First-principles data

When a surface Zr atom (bonded to 3 O and 4 F; 2.3 Å below the surface's top heavy atom; one of 3 alike) of fluorinated monoclinic ZrO2(-111), with 18.0 F per nm² is calculated with r2SCAN ΔSCF on r2SCAN+rVV10 geometries (remark: its lab check passed, but had no case like this; the surface is metastable, as it has a lower form; less sure for a transition metal in a compound), the ΔBE(Zr 3d5/2) vs. the substrate peak is 0.88 eV, the Zr 3d5/2 CLS in the initial-state approximation, relative to the substrate peak is 0.53 eV and the screening component of the substrate-referenced zirconium 3d5/2 binding-energy shift is 0.35 eV.